Relaxed structures from a DFT study of the reaction SiH3N(CH3)2* → N(CH3)2* + SiH3* on Si-terminated C54-TiSi2(111) precovered with 8.8 Br per nm²

They can include metastable forms and reference structures, such as a clean host or a free molecule. Learned potentials proposed many of the starting structures, and made any amorphous part.

A slab (Br12Si48Ti24), relaxed in rev-vdW-DF2 with the first 30 atoms held:
84
Lattice="11.8869 0 0 -3.2621 11.4608 0 0 0 25" pbc="T T F"
Si 0.07 2.651 6
Si 6.014 2.651 6
Si 2.945 6.471 6
Si 8.889 6.471 6
Si -0.123 10.292 6
Si 5.82 10.292 6
Si 3.042 1.896 6.934
Si 8.986 1.896 6.934
Si -0.026 5.716 6.934
Si 5.917 5.716 6.934
Si 2.849 9.536 6.934
Si 8.792 9.536 6.934
Ti 5.072 0.384 7.256
Ti 11.016 0.384 7.256
Ti 2.004 4.204 7.256
Ti 7.947 4.204 7.256
Ti -1.065 8.024 7.256
Ti 4.879 8.024 7.256
Ti -0.968 3.448 8.19
Ti 4.975 3.448 8.19
Ti 1.907 7.269 8.19
Ti 7.85 7.269 8.19
Ti -1.162 11.089 8.19
Ti 4.782 11.089 8.19
Si 1.062 1.936 8.512
Si 7.005 1.936 8.512
Si 3.937 5.757 8.512
Si 9.88 5.757 8.512
Si 0.868 9.577 8.512
Si 6.812 9.577 8.512
Si 9.94 1.242 9.401
Si 0.914 5.047 9.43
Si 6.849 5.01 9.427
Si -2.159 8.84 9.4
Si 4.016 1.186 9.461
Si 3.81 8.829 9.454
Si 2.873 3.451 9.697
Si 8.857 3.476 9.685
Si -0.181 7.311 9.712
Si 5.788 7.261 9.705
Si 2.737 11.1 9.701
Si 8.643 11.149 9.681
Si -0.005 2.682 10.617
Si 2.876 6.489 10.607
Si 8.773 6.48 10.573
Si 5.85 10.426 10.643
Si 5.986 2.71 10.739
Si -0.091 10.32 10.792
Ti 1.988 1.121 11.011
Ti 7.939 1.16 10.982
Ti 7.755 8.793 11.019
Ti -1.087 4.966 11.081
Ti 4.894 4.979 11.12
Ti 1.885 8.793 11.232
Si -2.209 10.189 11.815
Ti 5.01 0.357 11.938
Ti 7.913 4.251 11.912
Ti 4.756 7.902 11.944
Ti 10.968 0.396 11.982
Si 9.835 2.603 12.038
Ti 1.876 4.176 11.961
Si 0.867 6.477 11.995
Ti -1.294 7.852 11.991
Si 3.886 10.247 11.983
Si 3.887 2.668 12.064
Si 6.852 6.527 12.052
Si 6.247 9.708 13.034
Si -0.104 3.161 13.222
Si 2.833 6.661 13.299
Br 7.115 0.749 13.429
Br 9.828 5.723 13.437
Br 1.184 0.389 13.564
Si 5.538 5.12 13.564
Si 7.614 7.949 13.731
Si 1.564 9.409 13.745
Br 3.077 3.325 14.295
Br 7.304 3.658 14.434
Br 4.149 0.157 14.461
Br -0.653 8.597 14.485
Br 6.731 11.372 14.6
Br 1.79 6.249 15.37
Br -0.546 3.14 15.489
Br 3.103 9.366 15.468
Br 5.371 6.145 15.608
